Nb6CuGe [Pm-3]
functional: isotropic Eliashberg theory in PBEsol
superconducting temperature by isotropic Eliashberg theory: 24.6 K

orthorhombic BaCdTi₂O₆ (barium cadmium titanium oxide) [Pmc2₁, No. 26]
functional: r²SCAN
energy of formation: -2.9 eV/atom

chalcopyrite ZnSiAs2 [I-42d]
functional: HSE06
calculated least direct gap: 1.77 eV
measured: smallest direct gap 2.12 eV (300 K, reflectance spectra)

tetragonal ZrMo₂C (zirconium molybdenum carbide) [I4/mmm, No. 139]
functional: r²SCAN
energy of formation: -0.5 eV/atom

YAu2Cd [Fm-3m]
functional: linear response in PBEsol
electron-phonon coupling λ: 0.83

ZrCu4Sn [F-43m]
functional: r²SCAN, for the best-conducting or the mean polarisation
energy of the lowest plasmon for the best-conducting or the mean polarisation: 14.93 eV

trigonal Ra₃Ga₃NbSi₂O₁₄ [P321, No. 150]
functional: r²SCAN
static permittivity: 12

β-silver bismuth selenide
functional: r²SCAN
electronic permittivity: 19.15